Computed values

crystal, space group, case, method, remark, top zone-centre optical mode [1/cm]
RuLiZn2, No. 123, -, DFT (LDA), without LO-TO splitting, 446
Mg4IrRhGe2, No. 187, -, MACE-MPA-0 (machine-learned potential), without LO-TO splitting, 308
GeS2 (germanium(IV) sulfide), No. 122, +1.2% biaxial strain in the (110) plane, DFT (r2SCAN), without LO-TO splitting, 401
FePb2, No. 136, -, hybrid DFT (HSE06), not the ground state; doubtful: the cell isn't fully relaxed; without LO-TO splitting, 221
MgZn2SeTe2, Imm2, -, DFT (PBEsol), without LO-TO splitting, 271
CdAt2, R-3m, at 1.5 GPa, HSE06+D3, without LO-TO splitting, 127
WPt5, No. 189, at 4.5 GPa, DFT (r2SCAN), without LO-TO splitting, 191
ordered Ga0.75Al0.25P0.25As0.75, No. 156, "+2% biaxial strain in the (0001) plane, other dimensions held", DFT (PBEsol), without LO-TO splitting, 362
SnFe3Ge2, No. 191, -, hybrid DFT (HSE06), without LO-TO splitting, 296
GaAl5N6, No. 157, -, DFT (r2SCAN), without LO-TO splitting, 738
Heusler TiRu2Sn, Fm-3m, -, DFT (LDA), without LO-TO splitting, 231
VPt, No. 11, -, hybrid DFT (HSE06), without LO-TO splitting, 254